When an O atom (bonded to 4 In; 2.85 Å from the defect) at interstitial H (charge -1; as H on metal; nearest metals Ga at 1.6 Å, Zn at 1.7 Å, In at 3.3 Å, Ga at 3.4 Å and In at 3.4 Å) in amorphous InGaZnO4 with a low mass density of 5.24 g cm⁻³ is calculated with HSE06 on r2SCAN geometries (remark: such values missed their lab check; a learned potential made the glass; usually not the lowest form at this charge), the C_Q(¹⁷O) is 2.15 MHz.
When an O atom (bonded to 2 In and 2 Ga; to 1 In and 3 Ga without the defect; 3.93 Å from the defect) at interstitial H (charge +1; as a hydroxyl; nearest metals Ga at 2.3 Å, Zn at 2.4 Å, Ga at 2.8 Å, In at 3.1 Å and Zn at 3.2 Å) in a-In–Ga–Zn–O with cation ratio In:Ga:Zn = 4:2:3 is calculated with r²SCAN (remark: such values missed their lab check; a learned potential made the glass), the C_Q(¹⁷O) is -2.93 MHz and the electric-field-gradient (EFG) asymmetry η is 0.38.